{"formula": "MnSb4Se7", "sg": "C2/m", "case": "neutral Cu interstitial, 36-atom cell", "xc": "r2SCAN+rVV10", "remark": "not the ground state; doubtful: the moment doesn't fit the electron count, so bands are partly filled on this k-mesh", "net spin magnetisation per cell [Bohr magnetons]": 14.25, "maximum local spin moment [Bohr magnetons]": 4.497}
{"formula": "chalcopyrite silver aluminium sulfide", "sg": "#122", "case": "Ir substitutional on Al, 1/8 substitution", "xc": "TASK", "net spin magnetisation per cell [Bohr magnetons]": 2.007, "maximum local spin moment [Bohr magnetons]": 1.217}
{"formula": "Al₄GaP₂Sb₃", "sg": "#44", "case": "neutral Sb vacancy (next to 4 Al), 30-atom simulation cell", "xc": "PBEsol", "remark": "doubtful: the moment doesn't fit the electron count, so bands are partly filled on this k-mesh", "net spin magnetisation per cell [Bohr magnetons]": 0.891, "maximum local spin moment [Bohr magnetons]": 0.144}
{"formula": "orthorhombic CaGe₂O₅", "case": "Mn substitutional on Ca, 1/4 substitution", "xc": "LDA", "net spin magnetisation per cell [Bohr magnetons]": 5, "maximum local spin moment [Bohr magnetons]": 4.816}